the learned potential PET-MAD, at its own relaxed structure and not DFT's predicts that Ca2Al (No. 139) has a MLIP-relaxed volume of 32.68 A^3/atom, a MLFF-predicted E_form after MLFF relaxation of -0.047 eV/atom and a ML-potential decomposition energy (negative if stable, all structures relaxed with the same potential) of 162 meV per atom.
the learned potential PET-MAD, at its own relaxed structure and not DFT's predicts that Ru2O4S (No. 2) has a MLIP-relaxed volume of 11.96 A^3/atom, a MLFF-predicted E_form after MLFF relaxation of -0.873 eV/atom and a ML-potential decomposition energy (negative if stable, all structures relaxed with the same potential) of 236 meV per atom.